Task: estimate the DFT (PBEsol) result for a neutral Mo-site vacancy in ordered W₀.₈₇₅Mo₀.₁₂₅ [R3̄m] (supercell of 32 atoms, under molybdenum-rich conditions) (remark: doubtful).
Answer: E_f 3.25 eV

Task: estimate the PET-MAD-S 1.6 (machine-learned potential) result for a neutral Ti vacancy (site 1 of 2) in Ti4V3C2N5 [P-1] (28-atom cell, from the pure elements).
Answer: E_f 3.93 eV

Q: What does DFT-LDA give for neutral Al on the Ga site in In₃Ga₂AlAs₆ [Pmm2] (24-atom supercell, elemental reference states) (remark: doubtful: it includes the strain energy of another functional's geometry)?
A: The E_f is -0.34 eV.

Task: estimate the PBEsol+D3(BJ) result for the neutral Cu interstitial in Bi₃SbSTe₅ [Cm] (30-atom supercell, elemental reference states) (remark: doubtful: it includes the strain energy of another functional's geometry).
Answer: E_f 0.71 eV

Q: What does SCAN+rVV10 give for a neutral Ta-on-Al antisite (site 1 of 2) in TaIr5Al4 [P4/mmm] (40-atom cell, from the pure elements) (remark: doubtful: it includes the strain energy of another functional's geometry)?
A: The E_f is 1.29 eV.

Q: What does hybrid DFT (HSE06) give for a neutral Zr interstitial in Zr₂NiAl₈ [P4/mmm] (44-atom supercell, elemental reference states) (remark: doubtful: it includes the strain energy of another functional's geometry)?
A: The E_f is 0.13 eV.

Task: estimate the DFT (r2SCAN) result for a neutral Hf-site vacancy in a sheet of Hf₂ZrTiTe₈ (36-atom supercell, elemental reference states).
Answer: E_f 4.99 eV

Task: estimate the PET-OMat-S (machine-learned potential) result for a neutral Ru-on-Sr antisite in SrRu2IrGa4 [R-3m] (32-atom cell, from the pure elements).
Answer: E_f 3.39 eV

Q: What does mBEEF give for a neutral Nb-on-Ca antisite (site 1 of 2) in Ca4HfNb3N8 [R-3m] (32-atom cell, from the pure elements) (remark: doubtful: it includes the strain energy of another functional's geometry)?
A: The E_f is 1.58 eV.

Q: What does hybrid DFT (HSE06) give for a neutral N interstitial in TaNb6MoC4 [P3m1] (48-atom cell, from the pure elements) (remark: doubtful: it includes the strain energy of another functional's geometry)?
A: The E_f is -2.09 eV.

Q: What does DFT-LDA give for a neutral Sc vacancy (3-fold site) in Sc4P3Te [P63/mmc] (48-atom cell, from the pure elements) (remark: doubtful: it includes the strain energy of another functional's geometry)?
A: The E_f is 4.31 eV.

Q: What does DFT (r2SCAN) give for a neutral K interstitial in Rb2KYF6 [P21/c] (40-atom cell, from the pure elements) (remark: doubtful: it includes the strain energy of another functional's geometry)?
A: The E_f is 2.16 eV.

Q: What does r²SCAN+D4 give for the neutral H interstitial in InGa₇Te₂Se₆ [P3m1] (48-atom supercell, elemental reference states)?
A: The E_f is 1.88 eV.

Q: What does DFT (r2SCAN) give for neutral Ru on the Fe site in La₂RuFeSi₄ [Amm2] (32-atom supercell, elemental reference states) (remark: doubtful: it includes the strain energy of another functional's geometry)?
A: The E_f is -1.28 eV.

Q: What does PET-OMAD-S+D3(BJ) (machine-learned potential) give for a neutral Sb-on-As antisite (site 3 of 3) in In8As7Sb [P-4m2] (32-atom cell, from the pure elements)?
A: The E_f is 0.34 eV.

Task: estimate the hybrid DFT (HSE06) result for a neutral Ca-site vacancy (8-fold site) in Ca₃MgAg₂ [P4/mmm] (24-atom supercell, elemental reference states) (remark: doubtful: it includes the strain energy of another functional's geometry).
Answer: E_f 1.20 eV

Task: estimate the vdW-DF-cx result for a neutral Al vacancy in Hf3CrAl3Ge2 [P31m] (27-atom cell, from the pure elements) (remark: doubtful: it includes the strain energy of another functional's geometry).
Answer: E_f 2.10 eV

Q: What does DFT (r2SCAN) give for the neutral H interstitial in InAl₅N₅P [Cm] (36-atom supercell, elemental reference states)?
A: The E_f is 2.20 eV.

Task: estimate the DFT-LDA result for neutral Zr on the La site (14-fold site) in La₂Zr₂GeO₉ [C2/m] (28-atom supercell, elemental reference states) (remark: doubtful: it includes the strain energy of another functional's geometry).
Answer: E_f 3.27 eV

Task: estimate the DFT-LDA result for a neutral Ti-site vacancy in TiNi₉Si₂ [P4/mmm] (48-atom supercell, elemental reference states) (remark: doubtful: it includes the strain energy of another functional's geometry).
Answer: E_f 4.55 eV

Task: estimate the DFT (r2SCAN) result for the neutral H interstitial in Nb₂Ti₃C₅ [C2/m] (30-atom supercell, elemental reference states).
Answer: E_f 1.29 eV

Task: estimate the DFT (r2SCAN) result for a neutral Ti-site vacancy in Ti₂WNi [Fm3̄m] (32-atom supercell, elemental reference states).
Answer: E_f 4.20 eV

Q: What does r²SCAN+D3(BJ)-ATM give for neutral Y on the Mg site (site 1 of 2) in Mg₂YBiO₆ [R3] (40-atom supercell, elemental reference states)?
A: The E_f is -1.79 eV.

Q: What does r²SCAN+D3(BJ) give for a neutral Ga-site vacancy (site 1 of 2) in In₄Ga₂AlAs₇ [Cm] (42-atom supercell, elemental reference states) (remark: doubtful: it includes the strain energy of another functional's geometry)?
A: The E_f is 3.56 eV.